DFT results

HSE06 run on SrTcO3 in Imma, neutral H interstitial, 30-atom cell finished: density of states within about 0.4 eV of the Fermi energy = 0.400 states/eV per atom
OFR2 run on Mg3Ga in Pmmn, neutral Ga vacancy, 32-atom cell finished: density of states within about 0.4 eV of the Fermi energy = 0.378 states/eV per atom
HSE06 run on Nb2CN in Cmc21 finished: density of states within about 0.4 eV of the Fermi energy = 0.412 states/eV per atom
WC run on face-centered cubic palladium, Ag_Pd defect, substituted fraction x = 1/27 finished: density of states within about 0.4 eV of the Fermi energy = 1.742 states/eV per atom